r2SCAN run on Ca2BiTaO6 in R-3, Sn-for-Bi substitution (Sn(Bi)), 1 in every 4 substituted finished: lattice constant a = 5.836 Å, lattice constant c = 14.09 Å, mean distance from the doped site to its 6 nearest neighbours = 2.260 Å, change in volume per atom = -1.545 %
r2SCAN run on FeIr4 in C2/m, Cu-for-Fe substitution (Cu(Fe)), 1 in every 6 substituted finished: lattice constant a = 8.496 Å, lattice constant b = 3.829 Å, lattice constant c = 6.012 Å, mean distance from the doped site to its 12 nearest neighbours = 2.704 Å, change in volume per atom = -0.103 %